Computed values

Hf₂Zn₃Ga (Pmm2, No. 25) by DFT (r2SCAN) => a 3.156 Å, cell length b 4.263 Å, lattice constant c 7.371 Å
AgCuHgGeS₄ (I4̄, No. 82) by hybrid DFT (HSE06) => calculated widest DOS gap near the Fermi level EF 1.050 eV, calculated electronic gap between occupied and empty levels 1.050 eV
Cs₂BaZnCdS₄ (Cm, No. 8) by MS-B86bl (remark: doubtful: it includes the strain energy of another functional's geometry) => E_mix (ref. Cs₂BaZn₂S₄ and Cs₂BaCd₂S₄, both C2/m) 9.237 meV per atom
ordered W₀.₄Mo₀.₆S₁.₂Se₀.₈ (Cm, No. 8) by GFN1-xTB (tight binding) => calculated energy gap 1.3 eV
Ru₂CoNiAl₄ (P4/mmm, No. 123), neutral Ru vacancy defect (site 2 of 2), 32-atom cell, from the pure elements by DFT-LDA (remark: doubtful: it includes the strain energy of another functional's geometry) => E_f 1.5 eV
Ti2Rh3Cu (P-3m1), (10-10) surface, 11.1 Å film by DFT (r2SCAN) => average nearest-neighbor distance 2.524 Å, height difference between the highest and lowest nuclei in the film 9.781 Å, minimum nearest-neighbour distance 2.447 Å
VPd5 (Cmmm), (010) surface, 5.7 Å film by PBEsol+SOC => magnetic moment 0.1 μ_B/atom
CaLaS2, (110) film, about 12 Å thick ({100} on the underlying cubic axes), with Pb for the outermost Ca by DFT (PBEsol) => average DOS within approximately ±0.2 eV of the Fermi level 0.461 states/eV per atom
Mg₄Cd₄S₂AsTe₅ (P2, No. 3), middle pair by hybrid DFT (HSE06) (remark: doubtful: it includes the strain energy of another functional's geometry) => pairwise interaction energy ΔE_int (positive = repulsive) -0.029 eV
Ca4InSb (P4/mmm) by DFT (r2SCAN) => average volume per atom 36 Å³/atom
ordered Ga₀.₇₅Al₀.₂₅P₀.₇₅Sb₀.₂₅ (R3m, No. 160), neutral Sb vacancy defect, 32-atom cell, from the pure elements by DFT-LDA (remark: doubtful: it includes the strain energy of another functional's geometry) => E_f 2.2 eV
cubic aluminium nitride (F4̄3m, No. 216), Co dopant on an Al site, 3.7% Co by hybrid DFT (HSE06) => calculated electronic gap between occupied and empty levels 2.141 eV, net spin magnetization integrated over the cell 4 μ_B, max. atomic spin moment ms 2.930 μ_B
ThSi2-type yttrium disilicide (I4₁/amd, No. 141) by DFT (r2SCAN) => a 3.960 Å, lattice constant c 14.69 Å [lab value: a = 4.04, c = 13.42 Å (alpha-ThSi2 type)]
SrMgAl3 (I-4m2), neutral Mg-on-Al antisite (4-fold site), 45-atom cell, from the pure elements by DFT (r2SCAN) => E_f 0.4 eV
Ti₂HfCN₂ (P3̄m1, No. 164) by DFT (r2SCAN) => average DOS within approximately ±0.4 eV of the Fermi level 0.328 states/eV per atom
Ti₃In₃Al₂, thin film exposing the (101̄0) face, about 13 Å thick (on the ordered crystal's own axes), with Rh for the outermost Al by SOGGA (remark: doubtful: the average over energy may be far from the value at the Fermi level itself, and can even change the other way) => average DOS within approximately ±0.2 eV of the Fermi level 0.802 states/eV per atom
Zn₂SiF₈ (C2/m, No. 12) by DFT-LDA (remark: doubtful: it includes the strain energy of another functional's geometry) => formation energy per atom -2.8 eV per atom
SrAl, (10-10) film, about 12 Å thick, with Ga for the outermost Al by DFT (r2SCAN) => average DOS within approximately ±0.2 eV of the Fermi level 0.737 states/eV per atom
Cd₂OSe (Pnma, No. 62), (100) surface plane, 12.0 Å film by HSE03 => electron affinity 4.5 eV
Pt₅AgZn₆ (Cmmm, No. 65) by DFT (PBEsol) => wavenumber of the lowest-lying optical phonon at the Brillouin zone centre (negative if imaginary) 67.05 cm⁻¹
ordered LaIn₁.₅Al₀.₅ (Fmmm, No. 69), Zr dopant on a La site (14-fold site), 1 in 12 by DFT (r2SCAN) => a 7.812 Å, cell length b 9.760 Å, lattice constant c 16.85 Å, average distance from the dopant site to its 14 nearest neighbors 3.408 Å, lattice volume change on a per-atom basis -2.042 %
Ta2WMo2Si3 (C2/c), Hf substituting for Ta, 1 in 8 by HSE03 => average DOS within approximately ±0.4 eV of the Fermi level 0.402 states/eV per atom
Li2PtF6 (P42/mnm), (100) surface, 7.0 Å film by HISS => calculated energy gap 1.3 eV
Mn₂FeSn (F4̄3m, No. 216), (110) surface plane, 4.2 Å film by DFT-LDA => calculated energy gap 0.0 eV